| crystal | symmetry | case | theory | remark | result |
|---|---|---|---|---|---|
| Sn2HfSiO6 | R3 | - | SCAN+rVV10 | doubtful: it includes the strain energy of another functional's geometry | heat of formation -2.5 eV atom⁻¹ |
| InGaTe | P3m1 | +1% axial strain in the [0001] direction | HSE | - | cell volume per atom 28 Å³/atom |
| CSi5 | P2/m | - | GGA-PBEsol | - | K_0 105 GPa |
| Mg2Zn2S3Te | R3m | +1.5% isotropic strain within the (0001) plane | SevenNet-l3i5 (machine-learned potential) | - | lowest optical-branch frequency at the BZ center (negative for an imaginary mode) 35.80 cm-1 |